formula & space group & system & theory & remark & principal ¹⁷⁷Hf hyperfine value (smallest in size) [MHz] & principal ¹⁷⁷Hf hyperfine value (middle in size) [MHz] & principal ¹⁷⁷Hf hyperfine value (largest in size) [MHz] \\
\hline
HfSiO4 & I41/amd & Sn on Hf's site, charge +1, spin 1/2, about C1 symmetry, nucleus: Hf with 8 O at 2.05 to 2.28 Å, 2.12 Å from the atom with the most spin & hybrid DFT (HSE06) & the isotropic part lacks core polarization & -15.8 & -17.0 & -18.3 \\
o-HfO2 & Pca21, No. 29 & Zr_Hf-V_O associate, charge +1, spin 1/2, on the O site with 3 Hf at a mean 2.10 Å, about C1 symmetry, nucleus: Hf with 7 O at 2.04 to 2.26 Å, 6.43 Å from the atom with the most spin & hybrid DFT (HSE06) & the electron may be partly the host's own; the isotropic part lacks core polarization & 14.4 & 14.9 & 16.3 \\